| Compound | Symmetry | System | Method | Result |
|---|---|---|---|---|
| Mg2CdZnO4 | No. 156 | neutral Zn self-interstitial, 32-atom supercell, elemental reference states | SevenNet-l3i5 (machine-learned potential) | formation energy 1.9 eV |
| cesium bisulfate | No. 14 | N at the O position (site 3 of 4), sublattice concentration 1/16 | PBEsol | cell parameter a 8.210 Å; b-axis lattice constant 5.786 Å; length of lattice vector c 11.10 Å; average bond length at the dopant site (2 nearest neighbors) 1.342 Å; relative change in mean atomic volume 1.529 % |
| SnSSe | - | F at the S position in a sheet, 25% F doping | r2SCAN | calculated largest eigenvalue gap in the neighborhood of the Fermi level 0.717 eV; calculated energy of the lowest unoccupied state relative to the highest occupied state 0.000 eV |
| In5AlN2Sb4 | No. 6 | Ge at the In position (site 3 of 5), 20% Ge doping | r2SCAN | density of states within about 0.4 eV of the Fermi energy 0.240 states/eV per atom |